1. Cs2Pb2I5Br (Amm2, #38): AM05 volume 48 A^3/atom